{"compound": "NiSiV", "space_group": "F-43m", "system": "Ti_{V}, 1 of 8 replaced", "method": "DFT (PBE)", "lattice constant a [Å]": 5.493, "mean distance from the doped site to its 4 nearest neighbours [Å]": 2.382, "change in volume per atom [%]": 0.650}
{"compound": "ordered Ga0.5Al0.5N", "space_group": "P3m1", "method": "DFT-LDA", "lattice constant a [Å]": 3.125, "lattice constant c [Å]": 10.11, "density [g/cm³]": 4.844, "mean distance to the nearest neighbour [Å]": 1.899, "shortest distance between two atoms [Å]": 1.886}
{"compound": "AgAu2", "space_group": "P-3m1", "method": "DFT (PBEsol)", "lattice constant a [Å]": 2.880, "lattice constant c [Å]": 7.034, "density [g/cm³]": 16.49, "mean distance to the nearest neighbour [Å]": 2.857, "shortest distance between two atoms [Å]": 2.857}
{"compound": "InBP2", "space_group": "R3m", "method": "DFT (PBE)", "lattice constant a [Å]": 3.681, "lattice constant c [Å]": 18.91, "density [g/cm³]": 4.210, "mean distance to the nearest neighbour [Å]": 2.136, "shortest distance between two atoms [Å]": 1.943}
{"compound": "S2SnTe2Ti", "space_group": "P3m1", "method": "r2SCAN+D3(BJ)", "lattice constant a [Å]": 3.732, "lattice constant c [Å]": 12.78}
{"compound": "ordered Sn0.25Ge0.375Si0.375", "space_group": "P3m1", "system": "Mn_{Si} (site 3 of 3), 1 of 12 replaced", "method": "DFT-LDA", "lattice constant a [Å]": 4.054, "lattice constant c [Å]": 13.35, "mean distance from the doped site to its 4 nearest neighbours [Å]": 2.380, "change in volume per atom [%]": -0.269}
{"compound": "Ga2Li4PdPt", "space_group": "R3m", "method": "DFT (PBE)", "lattice constant a [Å]": 4.295, "lattice constant c [Å]": 21.05}
{"compound": "ordered InSe0.5S0.5", "space_group": "R3m", "method": "PBE+D3(BJ)", "lattice constant a [Å]": 3.946, "lattice constant c [Å]": 24.41, "density [g/cm³]": 5.154, "mean distance to the nearest neighbour [Å]": 2.592, "mean spacing of the layers [Å]": 8.138}